Computed values

Formula, Symmetry, System, Method, Result
Ba2MgZn4Al3, "P-4m2, #115", -, r2SCAN, volume 23.3 Å³/atom
Ir2B, "P6_3/mmc, #194", -, r2SCAN, interband ε2 (0.5 eV) 41; interband ε2 (0.75 eV) 21; interband ε2 (1 eV) 26; interband ε2 (1.25 eV) 25; interband ε2 (1.5 eV) 21; interband ε2 (2 eV) 23
Ca2Pt2GaGe3, "Cm, #8", -, r2SCAN, field gradient Vzz (Ga) 6.90 ×10²¹ V/m²; field gradient's asymmetry (Ga) 0.17; quadrupole coupling size (Ga) 28.5 MHz; highest NQR line (Ga) 14.3 MHz
Mo3Mn3Si2, "R32, #155", -, r2SCAN, plasma frequency 2.58 eV; rms Fermi velocity 2.48 ×10⁵ m/s; resistivity times mean free path 19.4 ×10⁻¹⁶ Ω m²; lowest plasma frequency 2.58 eV; highest plasma frequency 2.59 eV; resistivity times mean free path along best axis 19.0 ×10⁻¹⁶ Ω m²
Hf3Ga2Sb, "Pbcm, #57", -, r2SCAN, elastic constant (C44) 80.5 GPa; elastic constant (C55) 53.8 GPa; elastic constant (C66) 76.8 GPa
Sc2AgSn4, I4/mmm, 119Sn Mössbauer spectrum, r2SCAN, isomer shift against CaSnO3 or SnO2 (Sn) 2.15 mm/s; quadrupole splitting (Sn) -1.75 mm/s; field gradient Vzz (Sn) 18.6 ×10²¹ V/m²; field gradient's asymmetry (Sn) 0.94
Hf2ZnC, "R-3m, #166", -, r2SCAN, absorption of a small sphere in water (400 to 700 nm) 16 μm²/μm³; absorption of a small sphere in water (700 to 1350 nm) 4.9 μm²/μm³
Sc4PdAg, F-43m, -, r2SCAN, electrons outside the atoms per formula unit 0.58
Cs2LiScBi2, "Ibam, #72", -, HSE06, calculated least direct gap 1.45 eV; calculated band gap with spin-orbit coupling 1.28 eV; calculated least direct gap with spin-orbit coupling 1.31 eV
Nd2Cu2Cd, "Cmmm, #65", -, r2SCAN, field gradient Vzz (Cu) 5.49 ×10²¹ V/m²; field gradient's asymmetry (Cu) 0.13; quadrupole coupling size (Cu) 29.2 MHz; highest NQR line (Cu) 14.6 MHz; field gradient Vzz (Cd) -8.54 ×10²¹ V/m²; field gradient's asymmetry (Cd) 0.71
TiTaCrCo, F-43m, -, r2SCAN, mean Bader basin volume (Ti) 9.8 Å³; mean Bader basin volume (Ta) 16.0 Å³; mean Bader basin volume (Cr) 14.1 Å³; mean Bader basin volume (Co) 15.4 Å³
NaInW2O8, P2/c, -, r2SCAN shifted to the HSE06 gap, refractive index at 589 nm (along b) 2.09; refractive index at 589 nm (at 31° from c) 2.13; refractive index at 589 nm (at 32° from a) 2.15
Pd2PtSb4, C2/m, -, r2SCAN, bulk modulus 99 GPa
Rb2Co(SO4)2·6H2O, P21/c, -, r2SCAN+U, "electrons per atom (filled shells, S 3p) 1.2; band centre from the valence band top (filled shells, S 3p) -6.30 eV; electrons per atom (filled shells, O 2p) 5.0; band centre from the valence band top (filled shells, O 2p) -3.71 eV"
Cd3SnBr8, "R-3m, #166", -, r2SCAN+rVV10 shifted to the HSE06 gap, refractive index at 589 nm (across c) 2.18; refractive index at 589 nm (along c) 2.12
GdPdGe, "Pmmn, #59", 155Gd Mössbauer spectrum, r2SCAN, mean isomer shift against a source in SmPd3 0.45 mm/s
RbDy2CuSeS3, Cmcm, -, r2SCAN shifted to the HSE06 gap, refractive index at long wavelengths 2.40; electronic permittivity 5.76; refractive index at 589 nm 2.59; birefringence at long wavelengths 0.152; birefringence at 589 nm 0.191; onset of direct absorption at 1 per μm 2.17 eV
elpasolite K2NaLuF6, -, -, r2SCAN shifted to the HSE06 gap, onset of direct absorption at 10 per μm 10.76 eV; direct absorption at 589 nm 0.00 per μm; efficiency of an ideal solar cell 0.5 μm thick by direct absorption 0.0 %
TiPd5Au2, "I4/mmm, #139", -, r2SCAN, mean Bader charge (Ti) 1.61 e; mean Bader charge (Pd) -0.27 e; mean Bader charge (Au) -0.13 e
Ba4SnP4, "P4_2/nmc, #137", -, r2SCAN+rVV10 shifted to the HSE06 gap, refractive index at long wavelengths 2.82; electronic permittivity 7.95; refractive index at 589 nm 3.21; birefringence at long wavelengths 0.025; birefringence at 589 nm 0.005; onset of direct absorption at 1 per μm 1.43 eV
Sc8GeAs3Te4, R-3m, -, r2SCAN, states at the Fermi level per eV per atom of its element (Sc 3d) 0.73; states at the Fermi level per eV per atom of its element (Ge 4s) 0.003; states at the Fermi level per eV per atom of its element (Ge 4p) 0.070; states at the Fermi level per eV per atom of its element (As 4s) 0.004; states at the Fermi level per eV per atom of its element (As 4p) 0.048; states at the Fermi level per eV per atom of its element (Te 5s) 0.003
Ta3Sb2S6, "P6_3/mcm, #193", -, r2SCAN, states at Fermi level with spin-orbit coupling 0.30 per eV per atom
VMnGe, "Pnma, #62", -, r2SCAN, states at the Fermi level 0.32 per eV per atom
LaCoGe2, Cmcm, -, r2SCAN, mean Bader basin volume (La) 21.6 Å³; mean Bader basin volume (Co) 14.5 Å³; mean Bader basin volume (Ge) 20.8 Å³